Computed values

SrY2O4 [Fd-3m], N at the O position, at the chemical potential limit most favorable to the defect by r2SCAN with HSE06 band edges → formation energy at the VBM for charge state +2 -0.16 eV
Mo2SeS3 [P3m1], holes by HSE06 with spin–orbit coupling → (PF/τ)_max (600 K, abs(S) ≥ 100 μV/K) 8.5 ×10¹⁰ W/(m K² s), (PF/τ)_max (900 K, abs(S) ≥ 100 μV/K) 19 ×10¹⁰ W/(m K² s)
cassiterite (SnO2), B interstitial by r2SCAN with HSE06 band edges (remark: further charges may be stable) → (2+/+) level relative to the valence band maximum 2.74 eV, (+/0) level relative to the valence band maximum 2.81 eV
pyrochlore Nd2Ir2O7 by DFT-r2SCAN → elastic stiffness constant C11 308 GPa, elastic stiffness constant C12 160 GPa, elastic stiffness constant C44 90.1 GPa
La2RuSi2 [C2/m] by DFT-r2SCAN → bulk resistivity times mean free path along the axis where the product is largest 57.5 ×10⁻¹⁶ Ω m²
NaPu5Br12 [C2/m] by r2SCAN+rVV10 → mean net atomic charge of Na from Bader analysis 0.88 e, mean net atomic charge of Pu from Bader analysis 1.59 e, mean net atomic charge of Br from Bader analysis -0.74 e
BaCa2MgNi [P4/mmm] by DFT-r2SCAN → main component Vzz of the EFG tensor at Ba 1.28 ×10²¹ V/m², modulus of the barium nuclear quadrupole coupling e²Qq/h 7.31 MHz, position of the highest-frequency peak in the barium NQR spectrum 3.66 MHz, main component Vzz of the EFG tensor at Ca -4.15 ×10²¹ V/m², EFG asymmetry parameter η at the Ca site 0.01
VMoIrPt [Pmmm] by DFT-r2SCAN → main component Vzz of the EFG tensor at Mo 1.14 ×10²¹ V/m²
Ca5PtAu2 [Pbam] by DFT-r2SCAN → main component Vzz of the EFG tensor at Pt -17.5 ×10²¹ V/m², EFG asymmetry parameter η at the Pt site 0.32, main component Vzz of the EFG tensor at Au 6.08 ×10²¹ V/m², EFG asymmetry parameter η at the Au site 0.33, modulus of the gold nuclear quadrupole coupling e²Qq/h 80.5 MHz, position of the highest-frequency peak in the gold NQR spectrum 41.0 MHz
BaMg2PtSi [I4mm] by DFT-r2SCAN → main component Vzz of the EFG tensor at Pt -28.0 ×10²¹ V/m², EFG asymmetry parameter η at the Pt site 0.00
Ba2HfO4 [I4/mmm], La at the Ba position, at the chemical potential limit most favorable to the defect by r2SCAN with HSE06 band edges (remark: further charges may be stable) → formation energy for EF in the middle of the band gap -0.89 eV
Bi2GeTe4(0001) [R-3m]/PbF2(111) [Fm-3m] interface by r2SCAN+rVV10 with HSE06 band edges (remark: this method missed its lab check) → CBM of the film relative to the substrate -2.59 eV
amorphous In15Sb5Se80 by DFT-r2SCAN → low-frequency dielectric constant 13.869
La2Au2Zn [P4/mbm] by DFT-r2SCAN → modulus of the gold nuclear quadrupole coupling e²Qq/h 293 MHz, position of the highest-frequency peak in the gold NQR spectrum 147 MHz
La5Ag2Sb [I4/mcm] by DFT-r2SCAN → mean net atomic charge of La from Bader analysis 1.00 e, mean net atomic charge of Ag from Bader analysis -1.55 e, mean net atomic charge of Sb from Bader analysis -1.89 e
ScFeRh2Sb2 [Pmn21] by r2SCAN with spin–orbit coupling → Sc orbital magnetic moment (spin quantization axis along a) -0.007 Bohr magnetons, m_orb(Sc) for M ∥ c -0.007 Bohr magnetons, m_orb(Fe) for M ∥ c 0.076 Bohr magnetons
ZrTi3Fe4 [P4/mmm] by r2SCAN with spin–orbit coupling → m_orb(Zr) for M ∥ c -0.018 Bohr magnetons, m_orb(Fe) for M ∥ c 0.050 Bohr magnetons, Zr orbital magnetic moment (spin quantization axis along a) -0.017 Bohr magnetons, Fe orbital magnetic moment (spin quantization axis along a) 0.049 Bohr magnetons
VFeSb [P-3m1] by DFT-r2SCAN → main component Vzz of the EFG tensor at Fe 5.60 ×10²¹ V/m², EFG asymmetry parameter η at the Fe site 0.00, main component Vzz of the EFG tensor at Sb 2.06 ×10²¹ V/m², EFG asymmetry parameter η at the Sb site 0.00, modulus of the antimony nuclear quadrupole coupling e²Qq/h 27.1 MHz, position of the highest-frequency peak in the antimony NQR spectrum 8.12 MHz
Nb2O2(SO4)3 [Pna21], Ni on Nb's site, site 4a at 0.12 0.62 0.05, in the growth that favours it most by r2SCAN with HSE06 band edges → formation energy at the VBM for charge state +1 2.75 eV, formation energy at the VBM for charge state 0 3.75 eV, formation energy at the VBM for charge state -1 5.96 eV, formation energy at the VBM for charge state -2 9.55 eV
Ti4AuC2Bi [P-6m2] by DFT-r2SCAN → main component Vzz of the EFG tensor at Au -35.6 ×10²¹ V/m², EFG asymmetry parameter η at the Au site 0.00, modulus of the gold nuclear quadrupole coupling e²Qq/h 471 MHz, position of the highest-frequency peak in the gold NQR spectrum 235 MHz, main component Vzz of the EFG tensor at C 0.07 ×10²¹ V/m²
Cs2Mg3ScF12 [R-3m] by DFT-r2SCAN → magnon stiffness 238 meV Å², exchange stiffness constant 0.33 pJ/m
Fe2Ni5 [C2/c] by r2SCAN with spin–orbit coupling → local orbital moment on Fe with [0.02 0 1] as the spin quantisation axis 0.054 Bohr magnetons, orbital moment μL of Fe for b-axis magnetisation 0.057 Bohr magnetons
Zr2FePtSb2 [I-42d] by DFT-r2SCAN → hole Fröhlich coupling constant 0.510, polaron binding energy Ep (holes) 17 meV, polaron mass for holes 1.6 m_0
CoRhIr [Imm2] by DFT-r2SCAN → EFG asymmetry parameter η at the Rh site 0.55